{"formula": "reaction CoCp(CO)2* → CoCp(CO)* + CO* on Si-terminated CoSi2(111) precovered with 8.1 H per nm²", "case": "1.49 nm² cell", "xc": "rev-vdW-DF2", "remark": "the layer has a lower arrangement that the search missed", "d(Co–C) at the transition state for the bond being cleaved [Å]": 2.08, "magnitude of the TS imaginary frequency with the slab atoms held fixed [cm⁻¹]": 101, "net atomic Bader charges summed over the adsorbate in the transition state [e]": -1.19, "ZPE difference between transition state and initial state [eV]": -0.04}